Computed values

Crystal & Symmetry & Case & lab value & Functional & Remark & Result \\
\hline
tetragonal Co3 Mn3 Pt2 & P4mm & under biaxial strain of +1% in the (001) plane & - & r2SCAN & not the ground state & DOS within ~0.2 eV of E_F 0.537 states/eV per atom; electron spin polarization in an energy window around E_F -40.26 %; largest on-site spin moment 3.882 μB; mean in-plane stress σ_∥ (positive = tensile) 1.137 GPa \\
tetragonal Ge5 Sn1 & I-4m2 & - & - & revTPSS & - & DOS within ~0.2 eV of E_F 0.042 states/eV per atom \\
orthorhombic F4 Mg1 Pd1 & Cmmm & - & - & PW91 & - & DOS within ~0.2 eV of E_F 0.888 states/eV per atom \\
cubic Ni1 Pt1 & Pm-3m & - & - & PBE & - & DOS within ~0.2 eV of E_F 1.583 states/eV per atom; avg. Fermi velocity v_F 3.365 10⁵ m/s \\
monoclinic Ge1 Hf1 Ni1 Si1 & Pm & under biaxial strain of -1.2% in the (001) plane & - & SCAN & - & DOS within ~0.2 eV of E_F 0.495 states/eV per atom \\
B1 yttrium arsenide & - & - & - & PBE & - & DOS within ~0.2 eV of E_F 0.113 states/eV per atom; shear modulus (VRH average) 52.34 GPa; Young's modulus (Voigt–Reuss–Hill average) 128.1 GPa; elastic constant C11 181.3 GPa; elastic constant C12 25.26 GPa; elastic constant C44 39.86 GPa \\
L12 Pt3Ga & Pm-3m & - & - & RPBE+SOC & - & DOS within ~0.2 eV of E_F 0.627 states/eV per atom; avg. Fermi velocity v_F 3.269 10⁵ m/s \\
monoclinic Ta2 Ti1 W3 & P2/m & under biaxial strain of +2.4% in the (100) plane & - & r2SCAN & - & DOS within ~0.2 eV of E_F 0.959 states/eV per atom; strain energy 21.37 meV per atom; mean in-plane stress σ_∥ (positive = tensile) 8.386 GPa \\
NaCl-type terbium monoselenide & - & - & ordered moment 7.5 μB (for Tb, 4.2 K) & TPSS & - & DOS within ~0.2 eV of E_F 3.671 states/eV per atom; avg. Fermi velocity v_F 0.829 10⁵ m/s; electron spin polarization in an energy window around E_F -90.49 %; largest on-site spin moment 5.423 μB \\
hexagonal La1 Os3 Si2 & P6/mmm & - & - & PBE & doubtful & DOS within ~0.2 eV of E_F 0.870 states/eV per atom \\
monoclinic Al7 Ni1 & C2/m & under biaxial strain of -1.5% in the (001) plane & - & PBE & doubtful: the k-mesh, or the interpolation on it, may be too coarse & DOS within ~0.2 eV of E_F 0.395 states/eV per atom \\
hexagonal Al1 As3 La2 & P-6m2 & pressurized to 0.5 GPa & - & PBEsol & - & DOS within ~0.2 eV of E_F 0.510 states/eV per atom \\
orthorhombic Cl4 Cu1 Fe1 & Cmmm & - & - & revPBE & - & DOS within ~0.2 eV of E_F 0.672 states/eV per atom; electron spin polarization in an energy window around E_F -2.35 %; largest on-site spin moment 3.692 μB \\
rhombohedral C1 N3 Ti4 & R-3m & under biaxial strain of -1.5% in the (0001) plane & - & PBEsol & - & DOS within ~0.2 eV of E_F 0.340 states/eV per atom; strain energy 8.234 meV per atom; mean in-plane stress σ_∥ (positive = tensile) -9.538 GPa \\
orthorhombic W3 Zn4 Zr3 & Amm2 & keeping the Ti3W3Zn4 lattice & - & PBE & - & DOS within ~0.2 eV of E_F 0.837 states/eV per atom \\
C11b Cr2Al & - & - & - & PBE & - & DOS within ~0.2 eV of E_F 0.856 states/eV per atom; avg. Fermi velocity v_F 2.683 10⁵ m/s \\